Calculated properties

Task: estimate the r²SCAN+rVV10 shifted to the HSE06 gap result for monoclinic K3Er2SbTe6 (C2/m, No. 12).
Answer: n_∞ 2.78, ε_∞ 7.74, 589 nm refractive index 3.28, optical anisotropy Δn in the long-wavelength limit 0.279, refractive-index anisotropy at 589 nm 0.560 and E_onset (direct absorption, α = 1/μm) 2.61 eV

Task: estimate the r²SCAN shifted to the HSE06 gap result for trigonal PdZrF6 (P-31c, No. 163).
Answer: n_∞ 1.58, ε_∞ 2.50, 589 nm refractive index 1.60, optical anisotropy Δn in the long-wavelength limit 0.031, refractive-index anisotropy at 589 nm 0.035 and V_d 42